Pd2 Ta1 [Fmmm, no. 69]
functional: r²SCAN
calculated band-gap energy: 0.0 eV

N8 Y5 Zr3 [R3̄m, no. 166], Hf dopant on a Zr site, on 1 of 6 sublattice sites
functional: HSE06
substitution energy: 0.0 eV

Cd5 S7 Se1 Zn3 [P3m1, no. 156], P dopant on a S site (site 5 of 7), on 1 of 21 sublattice sites
functional: GGA-PBEsol
remark: doubtful
total spin magnetic moment of the cell: 0.389 Bohr magnetons
largest local magnetic moment (spin contribution): 0.073 Bohr magnetons

Bi1 La6 Sn1 [P4/mmm, no. 123], In dopant on a Sn site, on 1 of 4 sublattice sites
functional: r²SCAN
substitution energy: 0.7 eV

Co3 Ni1 Pd1 (112̄0) [R3m, no. 160], t_film = 6.4 Å
functional: r²SCAN
remark: doubtful: it includes the strain energy of another functional's geometry
surface energy: 2.0 J m-2

Mo1 Pd1 Ti1 Zr1 [F4̄3m, no. 216]
functional: r²SCAN
density of states within about 0.2 eV of the Fermi energy: 0.436 states/eV per atom
avg. Fermi velocity vF: 3.779 10⁵ m/s

F6 K1 Li1 Rh1 [P312, no. 149]
functional: r2SCAN+rVV10
remark: doubtful: the run may have ended in a false, metastable or unconverged electronic or spin state
largest local magnetic moment (spin contribution): 0.700 Bohr magnetons

orthorhombic W₂C, Si dopant on a C site, on 1 of 8 sublattice sites
functional: r²SCAN
density of states within about 0.4 eV of the Fermi energy: 0.472 states/eV per atom

alpha′-CoFe
functional: rVV10
density of states within about 0.4 eV of the Fermi energy: 0.891 states/eV per atom
spin polarization near EF: -65.87 %
largest local magnetic moment (spin contribution): 2.729 Bohr magnetons
measured: ordered moment = 2.9 μB (for Fe, ordered alloy, neutron diffraction and magnetometer)

Cu1 Fe2 Ni3 (110) [P4/mmm, no. 123], t_film = 3.5 Å
functional: GGA-PBEsol
work function φ: 4.8 eV

InGaAl2P4 [Amm2], neutral Al vacancy, 32-atom cell
functional: GGA-PBEsol
remark: doubtful
total spin magnetic moment of the cell: 0.181 Bohr magnetons
largest local magnetic moment (spin contribution): 0.017 Bohr magnetons

P1 W3 [C2, no. 5], As dopant on a P site, on 1 of 8 sublattice sites
functional: r²SCAN
cell length a: 10.94 angstrom
unit-cell parameter b: 9.870 angstrom
c: 4.836 angstrom
average bond length at the dopant site (8 nearest neighbors): 2.544 angstrom
change in cell volume per atom: 0.816 %

GaAlSe3 [R3c]
functional: GGA-PBEsol
bulk elastic modulus: 80 GPa

RbCuTe3 [C2/c], (001) surface, 7.7 Å film
functional: vdW-DF3-opt2
valence band maximum below the vacuum level: 4.8 eV

Ge1 Ni4 Si3 (010) [Pmn2₁, no. 31], t_film = 10.4 Å
functional: LDA
work function φ: 5.0 eV

monoclinic FeAsO₄, Ni dopant on a Fe site, on 1 of 8 sublattice sites
functional: r2SCAN+rVV10
remark: not the ground state
largest local magnetic moment (spin contribution): 3.976 Bohr magnetons

Rh1 Ru3 [P6₃/mmc, no. 194], Mn dopant on a Ru site, on 1 of 18 sublattice sites
functional: HSE06
density of states within about 0.4 eV of the Fermi energy: 0.654 states/eV per atom
spin polarization near EF: 3.22 %
total spin magnetic moment of the cell: 2.569 Bohr magnetons
largest local magnetic moment (spin contribution): 4.060 Bohr magnetons

BaCu2O2 [I41/amd], Re substituting for Cu, 12.5% Re
functional: HSE06
c: 10.08 angstrom
average bond length at the dopant site (2 nearest neighbors): 1.816 angstrom
change in cell volume per atom: 2.374 %

WNiSi [Pnma], (001) surface, 3.5 Å film
functional: r²SCAN
work function φ: 4.3 eV

CsMgAgS2 [Cmme], neutral Mg vacancy, 30-atom cell, from the pure elements
functional: r²SCAN
defect formation energy: 5.6 eV

Ag1 Cr2 S4 [I4₁/amd, no. 141]
functional: LDA+SOC
density of states within about 0.4 eV of the Fermi energy: 0.484 states/eV per atom
largest local magnetic moment (spin contribution): 2.618 Bohr magnetons
max. abs. orbital moment on a single atom: 0.024 Bohr magnetons

Cd1 Ir4 Mo11 [I4₁/amd, no. 141], large pair separation
functional: HSE06
density of states within about 0.4 eV of the Fermi energy: 0.822 states/eV per atom

Te1 Ti1 [P4/nmm, no. 129], sheet, 4L
functional: HISS
calculated band-gap energy: 0.0 eV

Co1 Ir8 Rh2 (001) [C2/m, no. 12], t_film = 5.8 Å
functional: BLYP
remark: doubtful
work function φ: 4.3 eV

Ba2 La4 O2 Sb3 (101) [I4/mmm, no. 139], t_film = 14.5 Å
functional: BEEF-vdW
remark: doubtful: it includes the strain energy of another functional's geometry
surface energy: 0.7 J m-2

Hg3 Te7 Zn4 [Cm, no. 8], Cu dopant on a Zn site (site 4 of 4), on 1 of 12 sublattice sites
functional: r2SCAN+D4
substitution energy: 1.1 eV

stannite Cu2ZnGeS4 [I-42m], Fe substituting for Ge, 1 in 4
functional: DD-PBE0
calculated maximum bandgap in the neighbourhood of the Fermi energy: 0.466 eV
calculated electronic gap between occupied and empty levels: 0.000 eV
total spin magnetic moment of the cell: 4 Bohr magnetons
largest local magnetic moment (spin contribution): 3.555 Bohr magnetons
measured: undoped Cu2ZnGeS4 (stannite, I-42m): band gap = 2.25 eV (300 K, direct)

ZrTi3Mn2 [P4/mmm]
functional: MACE-MPA-0 (machine-learned potential)
bulk elastic modulus: 125 GPa

Fe1 Ir2 Rh1 (100) [I4̄m2, no. 119], t_film = 7.5 Å
functional: GGA-PBEsol
density of states within about 0.2 eV of the Fermi energy: 1.213 states/eV per atom
spin polarization near EF: 2.80 %
largest local magnetic moment (spin contribution): 2.991 Bohr magnetons

Hf6 Pt3 Re2 W1 [Cmmm, no. 65]
functional: r²SCAN
mean W–neighbor distance (8 nearest neighbors): 2.827 angstrom

TaMoSi2C4 [P3m1]
functional: PET-OMat-S (machine-learned potential)
mean atomic volume: 12 Å³/atom

Cu1 Pt6 W1 [P4/mmm, no. 123], Ni dopant on a Cu site, on 1 of 4 sublattice sites
functional: r²SCAN
density of states within about 0.4 eV of the Fermi energy: 0.650 states/eV per atom
spin polarization near EF: -6.57 %
total spin magnetic moment of the cell: 2.055 Bohr magnetons
largest local magnetic moment (spin contribution): 1.198 Bohr magnetons